According to r2SCAN, Ti substituting for Sc in ScZr3O in Pm-3m (1 in 8) has a N(E) within ~0.4 eV of EF of 0.878 states/eV per atom.
At the SOGGA11 level, a substitutional Pt impurity at the Co site (Pt_Co) in ScNbCo4 in F-43m (site fraction 1/16) shows a N(E) within ~0.4 eV of EF of 1.321 states/eV per atom.
At the r2SCAN level, a substitutional Sb impurity at the As site (Sb_As) in BaRh2SnAs in I4mm (site fraction 1/5) shows a N(E) within ~0.4 eV of EF of 0.487 states/eV per atom.
At the MS-PBEl level, Ti2CGe in R-3m shows a N(E) within ~0.4 eV of EF of 0.516 states/eV per atom.
According to PBEsol, a neutral Ba-site vacancy (V_Ba) in BaSb2P in C2/m (periodic cell with 32 atoms) has a N(E) within ~0.4 eV of EF of 0.367 states/eV per atom.
According to HSE12s, W3Rh5 in Amm2 has a N(E) within ~0.4 eV of EF of 0.596 states/eV per atom.
According to r2SCAN, a neutral La-site vacancy (V_La) in La3TlC in Pm-3m (periodic cell with 35 atoms) has a N(E) within ~0.4 eV of EF of 0.700 states/eV per atom.
At the r2SCAN+SOC level, a neutral Ca-site vacancy (V_Ca) in Ca2PtAl3 in P63/mmc (periodic cell with 36 atoms) shows a N(E) within ~0.4 eV of EF of 0.362 states/eV per atom.
At the SOGGA level, a neutral Ge-site vacancy (V_Ge) in SnIn2GeP4 in Fmm2 (periodic cell with 32 atoms) shows a N(E) within ~0.4 eV of EF of 0.158 states/eV per atom.
According to GAM, a substitutional Co impurity at the Cu site (Co_Cu) (site 6 of 6) in Ti3Cu6Al in Amm2 (16.7% Co doping) has a N(E) within ~0.4 eV of EF of 0.686 states/eV per atom, a spin polarisation near the Fermi level of 13.45 %, a net spin magnetisation per cell of 0.510 Bohr magnetons and a largest local spin magnetic moment μ_spin of 0.869 Bohr magnetons.
According to r2SCAN, a neutral Pd-site vacancy (V_Pd) (4-fold site) in ScPd7P2 in I4/mmm (periodic cell with 30 atoms) has a N(E) within ~0.4 eV of EF of 0.369 states/eV per atom.
According to r2SCAN+D3(BJ)-ATM, La2YRh4Sb3 in P-4m2 has a N(E) within ~0.4 eV of EF of 0.682 states/eV per atom.